r2SCAN+U predicts that CuPtCrO4 in P4122 has an elastic shear modulus of 57 GPa and a modulus of elasticity in tension of 153 GPa.

r2SCAN+rVV10 gives CuGaGe2P4 in I-4 a net magnetic moment μ of 0.00 μB/atom.

r2SCANh predicts that orthorhombic BiInO3 in Pnma has an ion-clamped dielectric constant of 5.37, a frequency of the lowest-lying optic mode at the zone centre of 69 cm^-1 and a top of the phonon spectrum at Γ with the LO–TO correction applied of 612 cm^-1.

r2SCAN, over all directions gives orthorhombic ordered GeSe0.5S0.5 in Pmc2_1 an electron effective mass of 0.25 mₑ.